First-principles data

1. a-In–Ga–Zn–O with cation ratio In:Ga:Zn = 1:4:1, O atom (bonded to 1 In and 2 Ga at 1.83 to 2.06 Å), defect-free, quenched sample 1: HSE06 on r2SCAN geometries (remark: such values missed their lab check; a learned potential made the glass; the sign means little, as η is near 1) quadrupole coupling C_Q of ¹⁷O 4.71 MHz
2. InGaZnO4 in the amorphous state, O atom (bonded to 1 In and 3 Zn; 3.06 Å from the defect) at an O vacancy (charge 0; the missing O was bonded to 3 In; nearest metals In at 1.7 Å, In at 1.8 Å, In at 2.1 Å, Zn at 3.1 Å and In at 3.2 Å): LAK on r2SCAN geometries (remark: such values missed their lab check; a learned potential made the glass) quadrupole coupling C_Q of ¹⁷O -1.32 MHz
3. amorphous In-Ga-Zn oxide (In:Ga:Zn = 2:2:1), O atom (bonded to 1 In, 2 Ga and 1 Zn at 1.88 to 2.34 Å), defect-free, quenched sample 3: HSE06 on r2SCAN geometries (remark: such values missed their lab check; a learned potential made the glass) quadrupole coupling C_Q of ¹⁷O 3.82 MHz
4. a-In–Ga–Zn–O with cation ratio In:Ga:Zn = 2:1:1, O atom (bonded to 3 In and 1 Zn; 3.21 Å from the defect) at an O vacancy holding one H (charge +1; as H on metal; the missing O was bonded to 3 In and 1 Zn; nearest metals Zn at 1.9 Å, In at 2.2 Å, In at 2.4 Å, In at 2.6 Å and In at 3.5 Å): HSE06 on r2SCAN geometries (remark: such values missed their lab check; a learned potential made the glass; the sign means little, as η is near 1) quadrupole coupling C_Q of ¹⁷O -2.65 MHz